Calculated properties

amorphous InGaZnO4, In atom (neighbours O at 2.13, 2.13, 2.14 and 2.16 Å; H at 1.78 Å; nearest metal Zn at 2.99 Å; 1.78 Å from the defect) at an O vacancy holding two H (charge 0; as two H on metals; the missing O was bonded to 1 In, 1 Ga and 1 Zn; nearest metals Ga at 1.9 Å, Zn at 2.3 Å, In at 2.5 Å, Ga at 2.8 Å and Ga at 3.1 Å) by DFT-r2SCAN (remark: such values missed their lab check, which had only other elements; a learned potential made the glass; includes a lasting rearrangement of the glass) => nuclear quadrupole interaction constant C_Q(¹¹⁵In) 272 MHz, EFG tensor asymmetry 0.69